DFT results

Compound	Symmetry	System	Theory	Remark	Formation energy [eV/atom]	measured
TiVC2	R-3m	-	GGA-PBE	-	-0.71	-
zinc blende niobium(III) nitride	F-43m	-	PET-OMat-S (machine-learned potential)	-	-0.71	NbN (phase not stated): formation enthalpy = -237.42 kJ/mol, or -1.2304 eV/atom (298 K)
zinc-blende AlAs	F-43m	-	MS2	doubtful: it includes the strain energy of another functional's geometry	-0.60	formation enthalpy = -116.3 kJ/mol (zincblende, 300 K)
In3GaTe4	I422	-	DFT-LDA	-	-0.22	-
LaBi3Al4O12	Im-3m	-	r2SCAN meta-GGA	-	-2.61	-
Ti2TaNbSi8	C222	-	GGA-PBE	doubtful: it includes the strain energy of another functional's geometry	-0.53	-
ordered Ge0.5Si0.5O2	P2_1	-	GGA-PBE	-	-2.09	-
PtNiSi2	Pmn21	-	DFT-LDA	doubtful: it includes the strain energy of another functional's geometry	-0.62	-
VSn2SSe5	Cm	-	PBE+D3(BJ)	-	-0.44	-
gudmundite (FeSbS)	-	-	GGA-PBEsol	-	-0.51	-
AlB2-type zirconium boride	P6/mmm	-	r2SCAN meta-GGA	-	-1.07	formation enthalpy = -322.59 kJ/mol (298 K)
Pb2Sn4S3Se3	Pm	-	GGA-PBEsol	doubtful: it includes the strain energy of another functional's geometry	-0.46	-
Pb3CdSn2Te6	Cmmm	-	r2SCAN meta-GGA	doubtful: it includes the strain energy of another functional's geometry	-0.40	-
ordered Al0.25Ga0.75As	Cm	-	MACE-MPA-0 (machine-learned potential)	-	-0.39	-
W2Mo2Te3SSe4	Pm	-	PET-OMAD-S+D3(BJ) (machine-learned potential)	-	-0.49	-
ordered Al0.25In0.75As	P-43m	-	GGA-PBE	-	-0.29	-
In2CO	P3m1	-	r2SCAN meta-GGA	-	-0.23	-
Ga5P2As3	R3m	-	MACE-MPA-0 (machine-learned potential)	-	-0.38	-
Ti2WMoSi4	Pmm2	-	SevenNet-0 (machine-learned potential)	-	-0.54	-
W3Se5S	-	2D form	optB88-vdW	-	-0.55	-
Zr3O	P6322	-	GGA-PBE	doubtful: it includes the strain energy of another functional's geometry	-1.40	-
monoclinic gallium sesquiselenide	-	-	PBE+D3(BJ)	-	-0.59	Ga2Se3 (cubic, F-43m): formation enthalpy = -408.8 kJ/mol, or -0.8474 eV/atom (298 K)
Ga3Al3As2PSb3	P31m	-	PET-MAD-S 1.6+D3(BJ) (machine-learned potential)	-	-0.35	-
MgCdZn2O4	I4/mmm	-	MACE-MPA-0 (machine-learned potential)	-	-1.65	-